First-principles data

DD-r2SCAN + one-dimensional multiphonon theory with HSE06 coupling gives a tin atom occupying a hafnium lattice site in monoclinic HfO₂ in P2₁/c (net magnetization 1 μB (q = -1), 0 μB (q = -2)) (remark: one charge is never the lowest (negative U); such values missed their lab check badly, and real capture can be far faster) a direct NMP electron capture cross section, 300 K, charge state -1 of 4.9e-17 cm².
r2SCAN+rVV10 predicts that a C atom (in C8H20HfO4; bonded to 3 H and C; C-C 1.52 Å; one of 3 alike) of reacted Hf(OEt)4 (split into C6H15HfO3 (on O) and C2H5O (on Si)) on amorphous SiO₂ surface with OH at an areal density of 4.1 nm⁻² (at a coverage of 0.34/nm²) (remark: one small patch, and a learned potential made the glass; the surface is metastable, as it has a lower form; other products may be lower) has a length of the C–H bond of 1.09 Å and a vertical offset Δz from the highest non-H atom of the pre-adsorption surface of -0.4 Å.
r2SCAN+rVV10//rev-vdW-DF2 predicts that an adlayer of atomic Si on Si-terminated MnP-type RhSi(011) (axes b < a < c) (surface cell area 1.58 nm²) (remark: not checked against measurements; lies above a mixture of thinner and denser layers in rev-vdW-DF2) has a mean reaction energy per adsorbate for forming the adlayer from SiH₄(g) and H₂(g), at 5.1 nm⁻² of -0.24 eV.
LAK on r2SCAN geometries gives an O atom (bonded to 1 In and 2 Ga; 3.68 Å from the defect) at interstitial H (charge -1; as H on metal; nearest metals Zn at 1.7 Å, In at 1.9 Å, Zn at 2.9 Å, In at 2.9 Å and In at 3.4 Å) in InGaZnO₄ in a low-density amorphous state at 5.53 g/cm³ (remark: such values missed their lab check; a learned potential made the glass; usually not the lowest form at this charge) a ¹⁷O QCC (C_Q) of 5.29 MHz.
RPBE + transition-state theory with a kT/h prefactor gives a Ge dangling bond (backed by two Ge and one O) near the interface of Al2O3 on Ge(001) (0.3 Å into the Ge from interface 2, the lower (001) face of Ge against Al2O3, total charge 0, reaction: Ge• + H2 → Ge-H + H) (remark: one path at one site in one model; the released atom ends up bonded, not free; an end point may not be fully relaxed; more than one step, with one saddle converged; the path dips below its start; not checked against measurements) a log10 of the forward rate constant (s⁻¹) from the ZPE-corrected barrier at 125 °C of 1.3 and a log10 of the forward rate constant (s⁻¹) from the ZPE-corrected barrier at 400 °C of 6.3.
r2SCAN+rVV10 gives (Ca, Ti)-codoped w-AlN with Ca on 16.7% and Ti on 16.7% of cation sites ((0001) film, ε_xx = ε_yy = +2%, single SQS cell (Al₃₂Ca₈Ti₈N₄₈)) an average Born effective charge of N perpendicular to the c axis of -2.71 e and an average Born effective charge of N, ∥ c of -2.86 e.
r2SCAN-D4 on a saddle from the learned potential OrbMol-v2 predicts that the gas-phase reaction Si(OCH3)3(CH2CH2CH3) + SiH(NH2)3 → SiH(OCH3)2(CH2CH2CH3) + Si(NH2)3(OCH3) (second reactant: a molecular model of a hydride on nitride; surface modeled: silicon nitride) (remark: not checked against measurements; DFT didn't confirm this saddle) has an electronic energy of the singlet transition state relative to the separated reactants of 64.3 kJ/mol.
rev-vdW-DF2 predicts that Ru(EtCp)(dmpd) adsorbed on Ru(0001) precovered with 0.6 (EtCp) per nm² (1.59 nm² cell, dmpd: 2,4-dimethylpentadienyl) has a closest C(ads)–Ru(surf) contact of 2.33 Å, a closest H(ads)–Ru(surf) contact of 1.92 Å, a d_max(Ru-C) within the adsorbate of 2.29 Å, a longest C-C bond length in the adsorbate of 1.53 Å and a C–H bond distance in the adsorbate of 1.15 Å.
r2SCAN with spin–orbit coupling predicts that LiCu₂Ge in Fm-3m (remark: not checked against measurements) has a product of bulk resistivity and electron mean free path, ρ₀λ, for constant mean free path of 9.33 ×10⁻¹⁶ Ω m².
ωB97M-V/SMD//B3LYP-D4 gives aqueous Si-N bond scission in Si(NH₂)₂F-NH₂ (a cluster representing silicon nitride) by HF in the presence of H₃O⁺ (with 3 extra water molecules treated explicitly, 1 mol L⁻¹ preassembled etchant, via an associative pathway) (remark: this method missed its lab check; a lower path may exist; ωB97M-V's Si-N barriers are far below those from measured etch rates) an activation free energy at 25 °C (largest rise from the reactants or any earlier minimum) of 51.9 kJ/mol and a log10(k_Eyring/s⁻¹) per bond at 25 °C with 1 mol/L pre-associated etchant of 3.7.
CCSD(T)//ωB97X-D3(BJ) predicts that the gas-phase bond fission of ReO₂F₂ yielding ReO₂F + F (remark: not checked against measurements; some of this molecule's thresholds have a large triples correction) has a bond strength (BDE, 0 K) of 4.09 eV.
LDA on r2SCAN geometries predicts that shear displacement of 1/2[110] across the (001) slip plane in Cu in Fm-3m (remark: not checked against measurements) has an unstable stacking energy, atoms relaxed only perpendicular to the fault plane of 925 mJ/m².
transition-state theory on ωB97M-V//r2SCAN+rVV10 gives the reaction N-H* + Ru(tmm)(CO)3 → N-Ru(CO)3(tmm·H)* (Ru(tmm)(CO)3 = tricarbonyl(trimethylenemethane)ruthenium) at a full inhibitor layer of benzoic acid (bound by PhCOOH + NH2* → C7H5O2* + NH3; 4.3 per nm²), less one molecule per cell, on amorphous Si₃N₄ with 4.3 NH₂ and 4.3 NH per 100 Å² of surface (surface cell area 1.16 nm², p = 10 Pa) (remark: not checked against measurements; from a constrained structure, not a true saddle; its edge-sharing tetrahedra may be unusually reactive; one patch of a glass that a learned potential made; the slab has a lower form; the true top may be higher; with estimated vibrations) a log10 of the rate constant from the adsorbed state in s⁻¹ at 250 °C of -12.5.
r2SCAN+rVV10 gives the reaction 1/2 F2(g) → F(surface) on clean Al(110) surface after uptake of 2.2 F atoms/nm² (0.90 nm² surface cell) (remark: this method missed its lab check) a mean differential reaction energy over the range from zero to this coverage of -4.54 eV and a ΔE_r averaged over the coverage interval starting at 1.1 nm⁻² and ending at this coverage of -4.52 eV.
DFT-r2SCAN gives substitutional Cu on the Al sublattice at the Σ3 (112)/[1-10] STGB in L1_2 Al₃Sc (solute on the most highly compressed Al site, 1.64 nm² of boundary per solute atom) (remark: not checked against measurements) an impurity segregation energy with respect to a substitutional lattice site in bulk Al₃Sc (negative if bound) of -0.03 eV.
ωB97M-V//ωB97X-D3(BJ) predicts that the gas-phase dissociation IrO2Cl2 → IrO2Cl + Cl (remark: not checked against measurements) has a bond strength (BDE, 0 K) of 1.31 eV.
DFT-PBEsol gives Pca21-phase HfO₂ doped with 12.5% Al and 6.25% Ge (cation-site basis) and containing 3.12% compensating O vacancies (O-site basis) (no applied stress, one quasirandom Hf₂₆Al₄Ge₂O₆₂ supercell, lowest-energy route found for polarity inversion of 32 f.u., path unconstrained) (remark: not checked against measurements; the polar phase is strongly distorted) a ferroelectric switching barrier of 24.0 meV per formula unit.
PBEsol ΔSCF on r2SCAN+rVV10 geometries gives a surface Ti atom (bonded to 5 N, and to C of the adsorbate; 0.1 Å below the adsorbate-free surface's top heavy atom) beside intact adsorbed GaMe3 on pristine TiN (100) facet (at a coverage of 0.86/nm²) (remark: its lab check passed, but had no case like this) a binding energy offset of the titanium 2p3/2 photoemission peak from the substrate's own peak of 0.07 eV.
ωB97X-D3(BJ) predicts that the gas-phase ligand-exchange reaction AlF₃ + SiH₃N(CH₃)₂ → Al(N(CH₃)₂)F₂ + SiH₃F has a length of the reacting Al–F bond in the first reactant of 1.64 Å, an Al–F Mayer bond order in the first reactant (reacting bond) of 1.15, a q_Hirshfeld(Al) in the first reactant of 0.86 e, a length of the silicon–nitrogen bond that reacts in the second reactant of 1.72 Å, a Si–N Mayer bond order in the second reactant (reacting bond) of 1.11 and a Hirshfeld charge on Si in the second reactant of 0.34 e.
scalar-relativistic MP2 predicts that an isolated pair of neutral He and Mn atoms (lowest electronic state found, head-on collision, by centre-of-mass energy) (remark: not checked against measurements) has a closest-approach distance at 1 eV of 1.894 Å, a closest-approach distance at 3 eV of 1.430 Å, a closest-approach distance at 10 eV of 1.065 Å, a closest-approach distance at 30 eV of 0.796 Å, a closest-approach distance at 100 eV of 0.540 Å and a closest-approach distance at 300 eV of 0.3652 Å.
r2SCAN+rVV10 gives a C atom (bonded to H, 2 C and Hf; C-C 1.41 to 1.42 Å, C-Hf 2.53 Å; one of 4 alike) of gaseous methoxo(methyl)bis(methylcyclopentadienyl)hafnium (Hf(MeCp)2Me(OMe)) (isolated molecular species) a length of the C–H bond of 1.08 Å.
DFT-PBEsol predicts that Sr-doped polar orthorhombic ZrO₂ (Pca2₁) with Sr on 3.12% of cation sites and charge-compensating vacancies on 1.56% of O sites (biaxially strained (-3%) (111) film, one Zr₃₁SrO₆₃ special quasi-random supercell, monodomain state, direction 1 the long axis and direction 3 the polar axis, with P measured from fluorite) (remark: not checked against measurements) has a second-order elastic constant C11 of 397 GPa, a second-order elastic constant C22 of 356 GPa, a second-order elastic constant C33 of 330 GPa, a second-order elastic constant C23 of 114 GPa, a second-order elastic constant C13 of 133 GPa and a second-order elastic constant C12 of 171 GPa.
rev-vdW-DF2 gives Si-terminated C54-TiSi₂(111) with one Ti atom 1.8 Å below the surface replaced by Sn (axis convention a < b < c, Sn relaxes away from the substitutional site) (remark: this method missed its lab check on pure metals; the clean surface is partly reconstructed; metastable, as the impurity lies lower away from the site) a ΔE_sub for host + α-Sn(s) → Sn-substituted host + Ti(s) of 3.17 eV and a segregation energy relative to the equivalent site 4.7 Å below the surface (negative if this site is favored) of -1.40 eV.
r2SCAN with spin–orbit coupling + Boltzmann transport with a constant relaxation time predicts that BaIn₂ in Imma (r²SCAN geometry, a < b < c setting) (remark: the same calculation in r2SCAN missed its lab check on Hall coefficients for a constant mean free path) has a normal Hall coefficient at 295 K (low field along a, negative for n-type conduction) of -1.01 ×10⁻¹⁰ m³/C, an ordinary low-field Hall coefficient R_H for B ∥ b at 295 K (negative for electrons) of 16.0 ×10⁻¹⁰ m³/C, a R_H (ordinary, B → 0, B ∥ c, T = 295 K, negative if electron-like) of 3.43 ×10⁻¹⁰ m³/C and a low-field ordinary Hall constant at 295 K, averaged over field directions (positive if hole-like) of 6.15 ×10⁻¹⁰ m³/C.